When an In atom (with a share of the trapped electrons; neighbours O at 2.15, 2.16, 2.21 and 2.23 Å; nearest metal In at 2.89 Å; 2.04 Å from the defect) at an O vacancy (charge 0; the missing O was bonded to 2 In and 1 Ga; nearest metals In at 1.9 Å, In at 2.0 Å, Ga at 2.9 Å, Zn at 3.9 Å and Zn at 4.0 Å) in InGaZnO4 (amorphous, low density, 5.53 g/cm³) is calculated with r²SCAN (remark: such values missed their lab check, which had only other elements; a learned potential made the glass), the ¹¹⁵In quadrupolar coupling constant C_Q is 222 MHz and the asymmetry parameter η of the electric field gradient tensor is 0.70.